DFT results

bare (0001) face of ruthenium, reaction Hf(MeCp)2Me(OMe) → C14H19HfO* + H* (by C-H scission; Hf(MeCp)2Me(OMe) = methoxo(methyl)bis(methylcyclopentadienyl)hafnium) at a full inhibitor layer of trimethoxy(propyl)silane (bound by Si(nPr)(OMe)3 → SiC6H15O3* + ½ H2; 1.9 per nm²), 1.57 nm² cell by r²SCAN+rVV10 (remark: not checked against measurements; a product has no bond to the surface, and might desorb) => ΔEr for forming the adsorbed products from the non-interacting reactants 0.42 eV